First-principles data

Task: estimate the r2SCAN+rVV10 result for Hf₂Ru₃As₂ (R3m).
Answer: ρ_calc 11.77 g/cm³, E_hull (compound itself excluded from the hull) 116 meV per atom, energy of cohesion 6.29 eV/atom and DOS at the Fermi level 0.03 per eV per atom

Q: What does DFT (PBEsol) give for Ba(N3)F (P63/mmc)?
A: The ρ_calc is 3.45 g/cm³.

Task: estimate the r2SCAN meta-GGA result for Rh₂FeIn (P4/mmm).
Answer: ρ_calc 10.46 g/cm³, E_hull (compound itself excluded from the hull) 8 meV per atom, energy of cohesion 4.85 eV/atom and DOS at the Fermi level 0.28 per eV per atom

Q: What does r2SCAN+rVV10 give for AlSCl (Pmn2₁)?
A: The ρ_calc is 2.23 g/cm³, the E_hull (compound itself excluded from the hull) is 7 meV per atom and the energy of cohesion is 4.23 eV/atom.
Experiment gives AlSCl (orthorhombic) a density of 1.87 g/cm³.

Q: What does r2SCAN+D4 give for HBO₂ (metaboric acid) (Cmc2₁)?
A: The ρ_calc is 2.90 g/cm³ and the E_hull (compound itself excluded from the hull) is 93 meV per atom.
Experimentally, HBO2 (I, cubic, P-43n) has a density of 2.486 g/cm³.

Task: estimate the r2SCAN meta-GGA result for LuHSe (P6̄m2).
Answer: ρ_calc 9.02 g/cm³, E_hull (compound itself excluded from the hull) 25 meV per atom and energy of cohesion 4.58 eV/atom

Task: estimate the r2SCAN+rVV10 result for CaIn₂Te₄ (Cccm).
Answer: ρ_calc 5.46 g/cm³, E_hull (compound itself excluded from the hull) 29 meV per atom and energy of cohesion 3.32 eV/atom

Q: What does r2SCAN meta-GGA give for SrYSi₂ (Amm2)?
A: The ρ_calc is 3.94 g/cm³, the E_hull (compound itself excluded from the hull) is 106 meV per atom, the energy of cohesion is 4.43 eV/atom and the DOS at the Fermi level is 0.56 per eV per atom.

Task: estimate the r2SCAN meta-GGA result for BaRh₂B₂ (I4/mmm).
Answer: ρ_calc 6.93 g/cm³, E_hull (compound itself excluded from the hull) -62 meV per atom, energy of cohesion 5.64 eV/atom and DOS at the Fermi level 0.22 per eV per atom

Task: estimate the r2SCAN meta-GGA result for ScNbOs2 (Fm-3m).
Answer: ρ_calc 13.36 g/cm³, energy of cohesion 7.19 eV/atom and DOS at the Fermi level 0.123 per eV per atom

Q: What does r2SCAN meta-GGA give for BiPO₄ (bismuth phosphate) (I4₁/amd)?
A: The ρ_calc is 6.43 g/cm³, the E_hull (compound itself excluded from the hull) is 31 meV per atom and the energy of cohesion is 4.90 eV/atom.
In the lab, BiPO4 (P21/m) shows a density of 6.323 g/cm³.

Task: estimate the r2SCAN meta-GGA result for Sc₂Hf₂N₂S₃ (R3̄m).
Answer: ρ_calc 6.66 g/cm³, E_hull (compound itself excluded from the hull) 61 meV per atom, energy of cohesion 6.38 eV/atom and DOS at the Fermi level 0.20 per eV per atom

Task: estimate the r2SCAN meta-GGA result for NaMgSb (P4/nmm).
Answer: ρ_calc 3.41 g/cm³, E_hull (compound itself excluded from the hull) -118 meV per atom and energy of cohesion 2.44 eV/atom

Q: What does DFT (PBEsol) give for KSr2Cu (P-3m1)?
A: The ρ_calc is 2.60 g/cm³ and the DOS at the Fermi level is 0.84 per eV per atom.

Task: estimate the r2SCAN meta-GGA result for LiCa₄Al₃N₆ (C2).
Answer: ρ_calc 3.04 g/cm³, E_hull (compound itself excluded from the hull) 155 meV per atom and energy of cohesion 4.67 eV/atom

Q: What does r2SCAN meta-GGA give for BaMgSbH (P3m1)?
A: The ρ_calc is 4.58 g/cm³ and the energy of cohesion is 3.07 eV/atom.

Task: estimate the r2SCAN meta-GGA result for MgV₂O₅(SO₄) (P4/nmm).
Answer: ρ_calc 2.70 g/cm³, energy of cohesion 5.29 eV/atom and DOS at the Fermi level 0.16 per eV per atom

Task: estimate the r2SCAN+rVV10 result for Cd2WS4Br2 (Cm).
Answer: ρ_calc 5.14 g/cm³, E_hull (compound itself excluded from the hull) 194 meV per atom and energy of cohesion 3.56 eV/atom

Q: What does r2SCAN meta-GGA give for ε-Au₃In?
A: The ρ_calc is 15.92 g/cm³, the E_hull (compound itself excluded from the hull) is 0 meV per atom, the energy of cohesion is 3.28 eV/atom and the DOS at the Fermi level is 0.29 per eV per atom.

Q: What does vdW-DF-cx give for Nb2Sb3S4F (P-6m2)?
A: The ρ_calc is 5.64 g/cm³, the E_hull (compound itself excluded from the hull) is 85 meV per atom and the DOS at the Fermi level is 0.20 per eV per atom.

Task: estimate the r2SCAN meta-GGA result for LuO(OH) (P21/m).
Answer: ρ_calc 8.35 g/cm³, E_hull (compound itself excluded from the hull) -19 meV per atom and energy of cohesion 5.93 eV/atom

Q: What does vdW-DF3-opt2 give for Ta3Mo2Se2 (I4/mmm)?
A: The ρ_calc is 11.66 g/cm³, the E_hull (compound itself excluded from the hull) is 50 meV per atom and the DOS at the Fermi level is 0.41 per eV per atom.

Q: What does r2SCAN meta-GGA give for Ba₂Zn₂As₂O (P6̄m2)?
A: The ρ_calc is 5.83 g/cm³, the E_hull (compound itself excluded from the hull) is 13 meV per atom and the energy of cohesion is 3.62 eV/atom.

Task: estimate the r2SCAN+rVV10 result for Li2Hg3PbBi4 (P4/mmm).
Answer: ρ_calc 10.55 g/cm³, energy of cohesion 2.00 eV/atom and DOS at the Fermi level 0.455 per eV per atom